Calculated properties

With DFT (r2SCAN), we obtain for CdHgSeTe (P3m1) a cell length a of 4.505 Å, a unit-cell edge length c of 7.362 Å, a mass density of 6.668 g/cm3, an avg. NN distance r_NN of 2.710 Å and a shortest interatomic distance of 2.654 Å.
With DFT-PBEsol, we obtain for a thin (0001)-oriented layer of Ga₂O₃ (~9 Å thick, outermost Ga replaced by Al) a conduction band minimum below the vacuum level of 3.81 eV.